Computed values

| formula | space group | system | functional | remark | ⁷Li principal hyperfine coupling constant of smallest magnitude [MHz] | intermediate-magnitude principal component of the ⁷Li HFC tensor [MHz] | largest-magnitude principal value of the ⁷Li hyperfine tensor [MHz] |
|---|---|---|---|---|---|---|---|
| beta-Ga2O3 | C2/m | Al on Ga's site next to Li on Ga's site, charge -1, spin 1/2, on the Ga site with 4 O at a mean 1.84 Å and the Ga site with 6 O at a mean 2.00 Å, about C1 symmetry, nucleus: Li with 4 O at 1.83 to 2.05 Å, part of the defect, 2.05 Å from the atom with the most spin | HSE | - | 3.23 | -5.32 | -5.52 |
| rock salt MgO | - | Li_Mg-Li_Mg pair, charge -1, spin 1/2, about C2v symmetry, nucleus: Li with 5 O at 2.02 to 2.19 Å, part of the defect, 2.33 Å from the atom with the most spin, mean of 2 alike | HSE | HSE06, which gave the structure, may spread the hole too far | 0.08 | -5.14 | -5.61 |